First-principles data

- Al$_{4}$Ba in #139: DFT (r2SCAN) density 3.45 g/cm³, energy above competing phases -105 meV/atom, cohesive energy 3.56 eV/atom, states at Fermi level 0.23 per eV per atom; vs lab value: density = 3.54 g/cm³ (X-ray density)